Simulation summary

Compound, Space group, Case, Method, Remark, Result
MoOCl4 on Si-terminated Mo3Si(110), -, -, rev-vdW-DF2, this method missed its lab check on binding energies, harmonic free energy of adsorption at 10 Pa (200 °C) -2.05 eV; harmonic free energy of adsorption at 10 Pa (300 °C) -1.77 eV; harmonic free energy of adsorption at 10 Pa (400 °C) -1.48 eV
"methylated amorphous SiO2 (a model of SiOCH), with 2.8 Si-CH3 and 1.4 OH per nm²", -, "reaction OH* + toluidine → C7H8N* + H2O (toluidine = p-toluidine), 1.45 nm² cell, gas at 10 Pa", transition-state theory on rev-vdW-DF2//r2SCAN+rVV10, this method missed its lab check on sticking probabilities; one patch of a glass that a learned potential made; the slab may have a lower form, Arrhenius activation energy of the reaction from the adsorbed state (250 °C) 1.82 eV; log10 of the rate constant of the reaction from the adsorbed state in s⁻¹ (250 °C) -5.5; log10 of the reverse rate constant in s⁻¹ (250 °C) 1.3; log10 of the reaction probability per collision (250 °C) -15.2
"freestanding HfO2 membrane with (101) faces and 8 cation layers, derived from the tetragonal P42/nmc polymorph", -, "hkl in the 3.6 × 3.6 × 5.2 Å cell setting, O → 2 F substitution at a coverage of 4 per 45 Å² on each surface", r2SCAN+rVV10, not checked against measurements; it may have no barrier to the lower form; only metastable; the k-mesh can miss a band edge, "electron affinity (from the bulk band edge, face with the higher vacuum level) 3.08 eV; electron affinity (from the bulk band edge, face with the lower vacuum level) 2.93 eV"
cobalt, P63/mmc, "C atoms dispersed at random in the lattice interstices, 6.2 defects per 100 lattice sites, initialized ferromagnetically, no phonons, orientationally averaged, Mott two-current model without spin mixing", r2SCAN + Kubo-Greenwood on PBEsol geometries, not checked against measurements; spin mixing could raise it; functionals differ widely on it; this functional tends to overestimate metals' moments, residual resistivity 39.8 μΩ cm; residual resistivity per defect concentration 6.4 μΩ cm per % of sites
Ru(EtCp)2 adsorbed on bare amorphous InGaZnO4, -, molecularly adsorbed at 0.86 per nm², HSE06-D3//r2SCAN+rVV10, "not checked against measurements; one small patch, and a learned potential made the glass; a bond of the surface opens", adsorption energy (negative if bound) -1.83 eV
elementary step cyclo[C(C)CHCHCHCH]* + O* -> cyclo[C(C)CCHCHCH]* + OH* on the Ir(211) surface, -, -, RPBE//rev-vdW-DF2, "the barrier may be too low, as DFT didn't follow the whole path", activation barrier from the separately adsorbed reactants 1.63 eV
F on O's site in a stack of amorphous SiO2 between Mo(110) electrodes with 1.8 more O per nm², -, "in a-SiO2, 9.1 Å from the outermost atomic plane of the electrode at interface 1, coordinated by 2 Si, 8.9×10¹³ cm⁻²", DFT-r2SCAN, one site in one model; another charge is nearly as low, "charge state at the electrode's Fermi level 0.00 e; number of Bader electrons that the electrode gains from the defect -0.03; Bader charge of the F atom -0.87 e; length of the F atom's shortest bond, to Si 1.57 Å"
bare Pt(111), -, "reaction Ru(tmm)(CO)3 → Ru(tmm)(CO)2* + CO* (Ru(tmm)(CO)3 = tricarbonyl(trimethylenemethane)ruthenium) at a full inhibitor layer of bis(dimethylamino)dimethylsilane (bound by SiMe2(NMe2)2 → SiC6H17N2* + ½ H2; 1.2 per nm²), 1.67 nm² cell", rev-vdW-DF2//r2SCAN+rVV10, not checked against measurements, "transition-state energy (relative to the separated reactants) -1.60 eV; activation barrier (from the adsorbed state) 0.02 eV; shift of the transition-state energy by the inhibitor (inhibited less uninhibited surface, each at its best site) 1.40 eV; reaction energy (from the separated reactants to the adsorbed products) -2.50 eV"
gaseous CoF2(NH2)⁻, -, anion of: amidodifluorocobalt, ωB97M-V//ωB97X-D3(BJ), a structure keeps a stray imaginary mode, ground-state spin multiplicity 4
aluminum nitride, -, "substitutional oxygen on the nitrogen site adjacent to an aluminum vacancy defect, charge +1, spin 3/2, about Cs symmetry, nucleus: Al with 4 N at 1.87 to 1.88 Å, 1.88 Å from the atom with the most spin, mean of 2 alike, the higher in isotropic coupling's size of 2 such", DD-PBE0 on HSE06 geometries, "a state with opposed spins is lower; the ground state is unsure; the sign means little, as η is near 1", quadrupole coupling eQVzz/h of ²⁷Al -2.80 MHz
pristine Ru(0001), -, "Si atom (in C6H18N3Si; bonded to 3 N, and to Ru of the surface) of reacted SiH(NMe2)3 (split into C6H18N3Si (on Ru) and H (on Ru)), surface coverage 0.99 nm⁻²", PBEsol ΔSCF on r2SCAN+rVV10 geometries, "its lab check passed, but had no case like this; other products may be lower", "core-level Si 2p3/2 binding energy (from the Fermi level, calibrated to one measured line) 100.67 eV"
gas-phase dissociative electron attachment e⁻ + Si(iBu)F3 → Si(iBu)F2⁻ + F, -, -, ωB97M-V//ωB97X-D3(BJ), not checked against measurements, thermochemical threshold energy at 0 K 5.28 eV
free-standing monolayer 1H-WS2 with one S vacancy in the upper face, -, in a periodic sheet of 80 atoms, r2SCAN+rVV10, -, net spin moment 0.00 μB; radius of the widest straight channel through the sheet (to the nuclei) 1.76 Å; largest displacement of an atom as the defect relaxes 0.13 Å
4H-silicon carbide, -, "substitutional scandium on the silicon site adjacent to the carbon self-interstitial, 4H polytype, charge -1, Cs symmetry, local vibrational mode: the highest of 3, mainly a stretch of C-C", DFT-r2SCAN, -, isotope shift of the harmonic wavenumber (¹³C in place of ¹²C at the defect's C) -33.9 cm-1; isotope shift of the harmonic wavenumber (¹³C in place of ¹²C at a C 1.35 Å from the defect's C) -22.9 cm-1
reorganized amorphous Si3N4 surface with NH2 and NH terminations after displacement of 0.9 NH2 nm⁻² by F, -, lateral cell area of 1.16 nm², r2SCAN+rVV10, from a provisional projection; one patch of a glass that a learned potential made, mean F-Si ICOHP (added F bonded to 1 Si) -8.36 eV; mean F-Si bond order ICOBI (added F bonded to 1 Si) 0.62
bare W(110), -, "HfCl4 adsorbed on a full inhibitor layer of trimethylamine (bound by NMe3 → C3H8N* + ½ H2; 3.4 per nm²), less one molecule per cell,, 1.48 nm² cell", transition-state theory on r2SCAN+rVV10, not checked against measurements; with estimated vibrations, Arrhenius activation energy of molecular desorption (250 °C) 0.45 eV; log10 of the prefactor of molecular desorption in s⁻¹ (250 °C) 16.5; log10 of the rate constant of molecular desorption in s⁻¹ (150 °C) 11.1; log10 of the rate constant of molecular desorption in s⁻¹ (250 °C) 12.2; log10 of the rate constant of molecular desorption in s⁻¹ (350 °C) 12.9
wurtzite AlN with Sc on 29.2% of the cation sites, -, "stress-free, one quasi-random Al34Sc14N48 cell", r2SCAN+rVV10, this method missed its lab check, optical permittivity perpendicular to c 4.88; optical permittivity along c 5.10
"HfO2 (monoclinic, (001) orientation) between TiN(111) electrode layers", -, O atom (bonded to 2 Hf at 2.11 to 2.36 Å and 3 Ti at 2.12 to 2.38 Å; 1.4 Å outside the electrode's outer plane) in a stack, PBEsol ΔSCF on r2SCAN geometries, atoms' shifts narrowly missed their lab check; one small model of the interface; the oxide's binding energies are probably too high, "core-level O 1s binding energy (from the Fermi level, calibrated to one measured line) 531.72 eV"
gaseous CHF2CHF, -, "name: 1,2,2-trifluoroethyl radical", ωB97M-V//ωB97X-D3(BJ), -, C 2p share of the orbital emptied by vertical ionization 72 %; F 2p share of the orbital emptied by vertical ionization 21 %; share of the orbital emptied by vertical ionization that lies outside the free atoms' occupied shells 4 %; root-mean-square radius of the orbital emptied by vertical ionization 1.3 Å
amorphous In-Ga-Zn oxide (In:Ga:Zn = 3:1:1), -, "In atom (bonded to 6 O; 3.71 Å from the defect) at an O vacancy (charge 0; the missing O was bonded to 2 In and 1 Ga; nearest metals Ga at 1.6 Å, In at 1.9 Å, In at 2.6 Å, In at 3.5 Å and In at 3.7 Å)", HSE06 on r2SCAN geometries, "such values missed their lab check, which had only other elements; a learned potential made the glass; it may ionize in a larger cell", quadrupole coupling C_Q of ¹¹⁵In -257 MHz
"Si(110), with one H on each top Si atom, after replacing 0.8 H per nm² by F", -, "reaction H(surface) + HF(g) → F(surface) + H2(g), 1.25 nm² cell", r2SCAN+rVV10, this method missed its lab check on metals, mean reaction energy (from zero up to this coverage) -1.03 eV
MoO2I2* + B* → MoO2I* + BI* step on the (321) surface of Mo, -, -, optB88-vdW//rev-vdW-DF2, "the same calculation in rev-vdW-DF2 missed its lab check; only an estimate, as no saddle converged; the top lies below the separated reactants or products", activation barrier from the separately adsorbed reactants 0.43 eV
diamond (carbon), -, "germanium on a lattice site adjacent to oxygen on a lattice site, charge -2, atom: C with 3 C at 1.45 to 1.54 Å and 1 Ge at 2.21 Å, 2.0 Å from the defect", HSE06 ΔSCF on r2SCAN geometries, such values missed their lab check, core-level C 1s binding-energy shift (relative to the perfect crystal) -4.71 eV
gaseous CrO2⁻, -, "quartet, anion of: chromium dioxide", ωB97X-D3(BJ), -, Cr-O distance (center to ligand) 1.638 Å; O-Cr-O angle 139 degrees